Simulation summary

Compound	Space group	Functional	r2SCAN BTE coherent share of κ_lat at 300 K [%]	κph anisotropy ratio (max/min, 300 K, r2SCAN-BTE)	κ_lat along the lowest-conductivity axis (T = 300 K, BTE, r²SCAN) [W/m·K]	Mean phonon Γ/ω at 300 K (r2SCAN BTE) [%]	Average lattice thermal conductivity at 300 K (r2SCAN) [W/m·K]
zinc-blende BeSe	F-43m	Boltzmann equation in r2SCAN	0.00	1.00	100.19	0.20	100.2